Simulation summary

With r2SCAN+rVV10, we obtain for o'-P2O5 [Pnma] a vibrational free energy F_vib at T = 50 K of 107 meV/atom, a vibrational free energy F_vib at T = 100 K of 106 meV/atom, a vibrational free energy F_vib at T = 200 K of 100 meV/atom, a vibrational free energy F_vib at T = 298 K of 89 meV/atom, a vibrational free energy F_vib at T = 600 K of 25 meV/atom and a vibrational free energy F_vib at T = 1000 K of -108 meV/atom.
Calculations on AsFeP [P2_1/c] with r2SCAN+SOC (remark: The undoped crystal's own electrons and holes change the coefficient by 10 μV/K or more up to 10¹⁹ per cm³ at 600 K and up to 10²⁰ at 900 K, and the second set's often at heavier doping and lower temperature too. Those values, of which some even have their sign reversed, hang on the gap, and on giving electrons and holes the same relaxation time. r2SCAN usually makes a gap too narrow) yield a S (undoped, third-best conducting axis, 300 K) of 251 μV K⁻¹, a S (undoped, third-best conducting axis, 600 K) of 152 μV K⁻¹ and a S (undoped, third-best conducting axis, 900 K) of 96 μV K⁻¹.